Simulation summary

SevenNet-l3i5 (machine-learned potential) run on TiSiC2 (R3m) finished: modulus of rigidity (Hill average) = 53.92 GPa, isotropic Young's modulus in the Voigt–Reuss–Hill (VRH) scheme = 145.1 GPa, c11 = 287.5 GPa, c12 = 111.6 GPa, c13 = 87.83 GPa, c33 = 262.2 GPa
HSE run on RuHCl6 (C2/m), under an applied pressure of 2 GPa finished: magnetic moment = 0.00 μ_B/atom
GGA-PBEsol run on CaP2 (P21/m) finished: modulus of rigidity (Hill average) = 29.00 GPa, isotropic Young's modulus in the Voigt–Reuss–Hill (VRH) scheme = 74.31 GPa, Hill-averaged Poisson ratio = 0.281, polycrystalline P-wave velocity = 5.729 km s⁻¹, shear sound speed (polycrystalline) = 3.161 km s⁻¹, elastic Debye temperature θ_D = 389.9 K
N12 run on Ba2AlVO6 (Fm-3m) finished: lowest zone-center optical phonon frequency (negative if imaginary) = 147.9 cm⁻¹, mean high-frequency relative permittivity = 6.251, orientationally averaged refractive index in the long-wavelength limit = 2.500, refractive index difference n_e − n_o = 0.000
GGA-PBEsol run on LaBiO2Se (P21/m), ε_[001] = -3%, uniaxial finished: atomic volume = 20.5 Å^3/atom
HSE run on Mg2TiGeSe6 (R3) finished: calculated E_g^dir = 0.600 eV
PET-OMat-S (machine-learned potential) run on AuCu4Sb (F-43m) (remark: without LO-TO splitting) finished: highest Γ-point phonon frequency = 292 cm⁻¹
AM05 run on D019 Ti3In finished: atomic volume = 17.5 Å^3/atom